First-principles data

At the r2SCAN+rVV10 level, the (001) surface of GaTaO4 (C2/m) (19.1 Å film) shows a valence band maximum below the vacuum level of 7.20 eV.
According to GAM, NbCu2Zn3 (P4/mmm, #123) has a N(E) within ~0.2 eV of EF of 0.370 states/eV per atom.
According to HSE, the (110) surface of WRu2Ga (P4/mmm) (6.3 Å film) has a N(E) within ~0.2 eV of EF of 0.621 states/eV per atom.
According to LDA+U, F(O) in ilmenite nickel titanate (R-3, #148) (substituted fraction x = 1/24) (remark: not the ground state) has a total spin moment ms of the cell of 15 μB and a maximum site-projected spin moment of 1.664 μB.
At the HSEsol level, a neutral O interstitial in CdZnIn4O8 (C2/m) (28-atom cell) shows a calculated maximum gap around the Fermi energy of 1.790 eV and a calculated energy of the lowest unoccupied state relative to the highest occupied state of 1.790 eV.
According to PET-OMat-S (machine-learned potential), Co5Pt4Ni4 (I4/m, #87) (remark: without LO-TO splitting) has a top zone-centre optical mode of 242 cm⁻¹.
According to GGA-PBEsol, Ge substituting for In in wolframite InTaO4 (P2/c) (1 in 4) has a calculated maximum gap around the Fermi energy of 2.391 eV and a calculated energy of the lowest unoccupied state relative to the highest occupied state of 0.000 eV.
According to LDA, neutral Va(P) in Ba3Sb2P (P-62m, #189) (periodic cell with 36 atoms) (remark: doubtful: the moment doesn't fit the electron count, so bands are partly filled on this k-mesh) has a total spin moment ms of the cell of 0.718 μB and a maximum site-projected spin moment of 0.015 μB.
At the r2SCAN+rVV10 level, the (110) surface of Ag2SbTe2Se (Cmc21) (12.4 Å film) shows a N(E) within ~0.2 eV of EF of 0.449 states/eV per atom.
According to AM05, the (1 1 0) surface plane of ordered Sr0.75Ca0.25S (P4/mmm, #123) (11.8 Å slab) has an electron affinity χ of 1.59 eV.
At the GGA-PBEsol level, Fe3Co4PdB8 (P1, #1) shows a magnetization M of 0.11 Bohr magnetons per atom.
At the r²SCAN level, Hg(Na) (7-fold site) in cryolite-type sodium hexafluorovanadate(III) (x_Hg = 8.33%) shows a cell length a of 5.584 Å, a cell parameter along the b axis of 5.738 Å, a c-axis length of 9.803 Å, an average distance from the dopant site to its 7 nearest neighbors of 2.931 Å and a volume change per atom of 4.377 %.
At the mBEEF level, InSnSb (R3m, #160) shows a N(E) within ~0.2 eV of EF of 0.429 states/eV per atom.
At the r2SCAN+D3(BJ)-ATM level, a neutral Ag interstitial in Ag6TeO8 (R-3) (30-atom cell, from the pure elements) shows a formation enthalpy of 1.02 eV.
According to GGA-PBEsol, KAgF2 (Pmma) has a volume per atom of 16.1 Å3/atom.
At the HSE level, the (110) surface of HfNH (F-43m) (10.4 Å film) shows a calculated VBM–CBM gap of 2.82 eV.
At the r²SCAN level, Si(B) in In2Ga2BAs5 (I-4m2, #119) (substituted fraction x = 1/5) shows a cell length a of 4.008 Å, a c-axis length of 29.03 Å, an average distance from the dopant site to its 4 nearest neighbors of 2.522 Å and a volume change per atom of 1.770 %.
According to PBEsol+DMFT, a (100)-oriented slab of MgNi2Si2 (film thickness ~11 Å, plane indexed on the ordered lattice, In replacing the outermost Mg atoms) has a calculated VBM–CBM gap of 0.00 eV.
At the r²SCAN level, the (1 0 0) surface plane of Au8Ag3 (C2/m, #12) (13.2 Å slab) shows a work function of 4.84 eV.
According to r²SCAN, a neutral Si-on-Li antisite in Li2BaSiTe4 (I-42m) (32-atom cell, from the pure elements) has a formation enthalpy of 4.13 eV.
According to HSE, the (11-20) surface plane of KScO2 (P63/mmc, #194) (6.4 Å slab) has a calculated lowest direct bandgap of 3.678 eV.
At the r2SCAN+rVV10 level, the (10-10) surface plane of Nb10Ge7 (P-31m, #162) (13.4 Å slab) shows a work function of 4.70 eV.
According to EAM (force field), PdNi5 (P-6m2) has a K0 of 150 GPa.
At the GGA-PBEsol level, a (110)-oriented slab of HgSb2 (thickness ≈ 10 Å, Bi substituted for the outermost Sb) shows a work function of 4.08 eV.